First-principles data

amorphous 3:2:1 indium-gallium-zinc oxide, O atom (bonded to 2 In and 2 Ga; 2.61 Å from the defect) at an O vacancy holding one H (charge -1; as H on metal; the missing O was bonded to 2 In and 1 Ga; nearest metals Ga at 1.7 Å, In at 1.8 Å, In at 2.2 Å, Ga at 3.1 Å and Ga at 3.4 Å) by LAK on r²SCAN geometries (remark: such values missed their lab check; a learned potential made the glass; it may ionize in a larger cell; metals trap two of the electrons, and in HSE06 such forms are almost never as stable as charge +1) → ¹⁷O QCC (C_Q) -1.72 MHz